DFT results

| compound | system | theory | E$_k$ of CuBr normal to the surface (t = 21.85 fs) [eV] | E$_k$ of CuBr normal to the surface (t = 43.33 fs) [eV] | E$_k$ of CuBr normal to the surface (t = 65.67 fs) [eV] | E$_k$ of CuBr normal to the surface (t = 90.84 fs) [eV] | E$_k$ of CuBr normal to the surface (t = 120.77 fs) [eV] | E$_k$ of CuBr normal to the surface (t = 163.38 fs) [eV] |
|---|---|---|---|---|---|---|---|---|
| initially bare Cu(111), then modified (added Br: 1.5 per nm²) | recoil ejection of CuBr from the surface, kick along the outward normal to the group CuBr as a whole with ligands that it shared with its neighbours, which has 9 Cu-Cu and 2 Br-Cu bonds to the surface and whose Cu lies 2.02 Å below the highest atom, 0.66 nm² cell at 0 K, one trajectory after a recoil of 5.29 eV | r2SCAN molecular dynamics | 4.64 | 3.80 | 2.99 | 2.22 | 1.55 | 0.91 |